HSE06 predicts that zinc-blende ZnTe (under biaxial strain of +2.25% in the (111) plane, other dimensions fixed) has a theoretical E_g of 1.9 eV. When unstrained ZnTe (sphalerite, F-43m) is measured, the band gap is 2.25 eV (at Γ).

HSEsol predicts that Zn2AsBr (I-42d) has a theoretical E_g of 2.0 eV.

r²SCAN gives GeSi2 (P3m1) a theoretical E_g of 0.6 eV.

PBEsol gives TiNbIr6 (P4/mmm) a theoretical E_g of 0.0 eV.

DD-RSH-CAM predicts that CdI2-type vanadium diiodide (uniaxial strain ε = -1.5% along [1-100]) has a theoretical E_g of 4.8 eV.

HSE06 gives SnGeO3 (R3) a theoretical E_g of 3.5 eV.

SG4 predicts that PbN3Cl (P2_1/m) (uniaxial strain ε = +1.6% along [001]) has a theoretical E_g of 2.9 eV.

r²SCAN gives Sr2CdSb2 (Cmc2_1) a theoretical E_g of 1.0 eV.

HSE06 predicts that B3P2Sb (P3m1) has a theoretical E_g of 0.5 eV.

DD-RSH-CAM predicts that K2Bi2O5 (P1) has a theoretical E_g of 4.6 eV.

CAM-B3LYP predicts that VRhGe (F-43m) (remark: doubtful: the k-points may have missed a band edge, or a crossing of bands) has a theoretical E_g of 4.1 eV.

HSE06 predicts that TaZrV2N4 (Pmm2) has a theoretical E_g of 0.0 eV.

HSE12s gives ZrHfZn4 (F-43m) (on the lattice of ZrTiZn4) a theoretical E_g of 0.0 eV.

BLYP gives cobalt carbodiimide (P6_3/mmc) a theoretical E_g of 0.0 eV.

HISS predicts that ordered Mg0.25Cd0.75Te (Pmm2) ([001]–[010] shear strain: +3.6%) has a theoretical E_g of 2.2 eV.

rVV10 gives Na (Im-3m) a theoretical E_g of 0.0 eV. When it is measured, the band gap is 0 eV (bcc, a metal, no gap).

HSE12 gives ZnGa7 (Fm-3m) a theoretical E_g of 0.0 eV.

HISS predicts that Nb2In (I4/mmm) has a theoretical E_g of 0.0 eV.

M06-SX predicts that silver aluminium selenide (P-4m2) ((001)-plane biaxial strain: +2.4%) has a theoretical E_g of 1.9 eV. In the lab, unstrained AgAlSe2 (chalcopyrite, I-42d) shows a band gap of 2.55 eV.

PBEsol+D3(BJ) gives CuAg (I4_1/amd) a theoretical E_g of 0.0 eV.

HSE06+D3(BJ) gives PdTeIBr (P2_1/m) a theoretical E_g of 0.4 eV.

rMS-RPBEl gives Cu3AsSe4 (P-43m) (at 0.5 GPa) a theoretical E_g of 0.0 eV. Experiment gives Cu3AsSe4 (I-42m) at ambient pressure a band gap of 0.88 eV (298 K).

r²SCAN gives VNb2 (P-3m1) a theoretical E_g of 0.0 eV.

HSE06 predicts that ordered Mg0.25Zn0.5Cd0.25S0.5Se0.5 (Pm) has a theoretical E_g of 2.6 eV.